H/Si(110) surface, H-covered everywhere but the reaction site, reaction SiH3Cl(g) → SiH3* + Cl* (dissociative adsorption) at two top atoms that face each other across a trough (bare Si and bare Si), A = 1.25 nm² per surface cell by r2SCAN+rVV10 → TS distance between the two Si atoms that become bonded 2.88 Å, TS distance between the Cl and Si atoms that become bonded 2.73 Å, R(Si-Cl) in the transition-state geometry, bond broken 2.20 Å, minimum possible magnitude of the imaginary frequency at the saddle point 358 cm-1